Computed values

Compound & Symmetry & System & Theory & Remark & Result \\
\hline
Ir$_2$Cu$_3$ & R-3m, No. 166 & - & GGA-PBEsol & - & density of states within about 0.2 eV of the Fermi energy 0.637 states/eV per atom; polycrystalline shear modulus in the Voigt-Reuss-Hill approximation 111.8 GPa; Young's modulus (Voigt–Reuss–Hill average) 289.9 GPa; elastic stiffness coefficient c$_{11}$ 458.9 GPa; elastic stiffness coefficient c$_{12}$ 163.3 GPa; elastic stiffness coefficient c$_{13}$ 133.7 GPa \\
BaSr$_2$Zn & P4mm, No. 99 & neutral Ba antisite on the Sr site (12-fold site), pure-element reservoirs, 32-atom supercell & optB88-vdW & doubtful: it includes the strain energy of another functional's geometry & formation energy E$_f$ 0.00 eV \\
Ba$_3$RuCu$_2$O$_9$ & P-3m1, No. 164 & neutral O monovacancy (next to 2 Cu), simulation box of 30 atoms & r²SCAN & - & density of states within about 0.4 eV of the Fermi energy 0.414 states/eV per atom; spin polarization ratio near the Fermi energy 53.59 %; net magnetic moment of the simulation cell (spin only) 3.827 Bohr magnetons; maximum site-projected spin moment 1.121 Bohr magnetons \\
(10-10)-oriented Ru$_2$Ir surface & P-3m1, No. 164 & thickness t = 9.4 Å & GGA-PBEsol & - & surface energy 3.30 J m⁻² \\
Ta3B4 & Immm & S substituting for B (3-fold site), 1 in 20 & r²SCAN & - & density of states within about 0.4 eV of the Fermi energy 0.292 states/eV per atom \\
LaNi2In & R-3m & (11-20) surface, 11.1 Å film & r²SCAN & - & work function Φ 3.57 eV \\
V$_2$Mo$_3$Cr$_4$ & P-3m1, No. 164 & - & PET-OMat-S (machine-learned potential) & - & bulk modulus K 229 GPa \\
CoNi$_2$Ir & P4/mmm, No. 123 & - & vdW-DF2 & - & density of states within about 0.4 eV of the Fermi energy 1.367 states/eV per atom; spin polarization ratio near the Fermi energy -34.16 %; maximum site-projected spin moment 1.724 Bohr magnetons \\
CaMnFeSi2 & I-4m2 & - & HSE & - & density of states within about 0.2 eV of the Fermi energy 0.478 states/eV per atom; spin polarization ratio near the Fermi energy -17.45 %; maximum site-projected spin moment 3.516 Bohr magnetons \\
AuN2Te & P-1 & - & rev-vdW-DF2 & - & ΔE$_f$ 0.02 eV/atom \\
CoNi$_2$Cu$_2$Al$_5$ & P4mm, No. 99 & - & r²SCAN+rVV10 & - & total magnetic moment per atom 0.08 μB per atom \\
(110)-oriented ZrPbO$_4$ surface & I4$_1$md, No. 109 & thickness t = 9.8 Å & HSE & - & calculated band-gap energy 2.63 eV \\
In3Al3P4Sb2 & P1 & neutral In vacancy (next to 3 P and 1 Sb), 48-atom cell, from the pure elements & GGA-PBEsol & doubtful & formation energy E$_f$ 1.84 eV \\
Ce$_2$In & - & slab cut parallel to the (11-20) plane, roughly 8 angstroms thick & GGA-PBEsol & - & a-axis length 6.557 angstrom; b-axis length 9.306 angstrom; average nearest-neighbour interatomic distance 3.069 angstrom; distance between the outermost atomic planes 5.661 angstrom \\
(001)-oriented Ti$_3$Zn$_2$N surface & P4$_1$32, No. 213 & thickness t = 5.1 Å & r²SCAN & - & surface energy 2.29 J m⁻² \\
Li$_3$TaO$_4$ & P2/c, No. 13 & Mg dopant on a Li site (site 3 of 3), 1 out of 12 & r²SCAN & - & substitution energy E$_{sub}$ 1.25 eV \\
Cd$_5$Hg$_3$Se$_4$Te$_4$ & Pm, No. 6 & - & B1WC & - & calculated largest energy gap near the Fermi level 0.525 eV; calculated electronic gap between occupied and empty levels 0.525 eV \\
Co$_5$Pt$_3$Pd$_2$ & P4/mmm, No. 123 & - & r²SCAN & - & density of states within about 0.4 eV of the Fermi energy 0.852 states/eV per atom; spin polarization ratio near the Fermi energy -66.69 %; maximum site-projected spin moment 2.174 Bohr magnetons \\
MnAl$_5$ & P-62m, No. 189 & - & HSE12s & - & calculated band-gap energy 0.00 eV \\
(010)-oriented Cu$_2$GeSSe$_2$ surface & Imm2, No. 44 & thickness t = 11.5 Å & mBEEF & - & density of states within about 0.2 eV of the Fermi energy 0.151 states/eV per atom \\
NiTeS2 & R-3m & (11-20) surface, 5.1 Å film & r²SCAN & - & surface energy 0.41 J m⁻² \\
Fe6Co5Pd & P-3m1 & Ir substituting for Co (site 3 of 3), 1 in 15 & GGA-PBEsol & - & density of states within about 0.4 eV of the Fermi energy 0.938 states/eV per atom; spin polarization ratio near the Fermi energy -64.67 %; net magnetic moment of the simulation cell (spin only) 76.59 Bohr magnetons; maximum site-projected spin moment 2.817 Bohr magnetons \\
TaTi$_2$SiC$_4$ & P3m1, No. 156 & - & AM05 & doubtful: it includes the strain energy of another functional's geometry & ΔE$_f$ -0.06 eV/atom \\
Nb$_4$InGaC$_2$ & P-6m2, No. 187 & neutral C monovacancy, simulation box of 32 atoms & GGA-PBEsol & - & density of states within about 0.4 eV of the Fermi energy 0.493 states/eV per atom \\